Simulation summary

compound & symmetry & theory & bare conduction-electron plasma energy E$_{p}$ [eV] & minimum unscreened ħω_p over polarizations [eV] & lowest bulk plasmon energy [eV] & plasmonic figure of merit −ε′/ε″ at 633 nm & solar absorptance α$_{s}$ (opaque) [%] & daylight transmission at 10 nm thickness [%] \\
\hline
hexagonal Zr$_{3}$Ti$_{4}$ & P6$_{3}$/m & DFT (r2SCAN) & 2.49 & 2.19 & 9.48 & 0.09 & 38 & 17 \\